DFT results

- VTe<sub>2</sub>, sheet, in the unit cell of CrTe<sub>2</sub>: LDA work function 4.96 eV
- GeSc<sub>2</sub>Se<sub>2</sub>Te<sub>2</sub>, sheet: LDA (remark: doubtful) work function 5.20 eV
- Pt<sub>2</sub>SeTe, sheet: HSE06 (remark: doubtful: this k-mesh is coarse for a metal) work function 5.02 eV
- Mo<sub>2</sub>WTaSe<sub>8</sub>, sheet: PBEsol work function 5.42 eV
- HfNbS4, sheet, +1% biaxial strain in its plane: r²SCAN work function 5.45 eV
- Zr2Sn2Te3Se5, sheet, on the lattice of Zr2Ti2Te3Se5: PW91 work function 5.09 eV
- GaSbSe<sub>3</sub>, sheet, biaxially strained in plane by +2%: PBE work function 4.22 eV
- MoSeTe, sheet, on the lattice of HfSeTe: HSE06 (remark: doubtful) work function 5.25 eV
- TiMoTe4, sheet: HSE06 (remark: doubtful: this k-mesh is coarse for a metal) work function 4.88 eV
- V<sub>2</sub>Ta<sub>2</sub>Se<sub>3</sub>STe<sub>4</sub>, sheet: PBEsol work function 5.10 eV
- MoWNb<sub>2</sub>S<sub>6</sub>Se<sub>2</sub>, sheet: PBEsol work function 5.94 eV
- TiOBr, sheet: LDA work function 5.08 eV
- FeSe, sheet: LDA (remark: doubtful) work function 4.62 eV
- C, sheet, biaxially strained in plane by +1.6%: SCAN (remark: doubtful) work function 4.38 eV
- TiSnS<sub>2</sub>Se<sub>2</sub>, sheet: PBEsol (remark: doubtful) work function 5.84 eV
- SnHfS<sub>2</sub>Te<sub>2</sub>, sheet, in-plane uniaxial ε = -3%, ⊥ shortest lattice translation: PBEsol (remark: doubtful) work function 5.29 eV
- MoSSe, sheet, on the lattice of GeSSe: HSE06 (remark: doubtful: this k-mesh is coarse for a metal) work function 5.44 eV
- WNbS<sub>4</sub>, sheet: PBE work function 5.90 eV
- CuCl<sub>2</sub>, sheet, ΔL/L<sub>0</sub> = +3% along the in-plane direction orthogonal to a shortest lattice vector, other dimensions clamped: PBE work function 6.46 eV
- VHfS<sub>4</sub>, sheet, biaxially strained in plane by +2%: PBE work function 5.99 eV
- WSe<sub>2</sub>, sheet: rev-vdW-DF2 work function 4.54 eV
- ZrSnTe4, sheet, +2.4% uniaxial strain along a shortest lattice vector, other dimensions held: PBE work function 5.21 eV
- TiSSe, sheet: r²SCAN work function 5.49 eV
- SnTiSe<sub>4</sub>, sheet, biaxially strained in plane by +0.75%: PBE work function 5.87 eV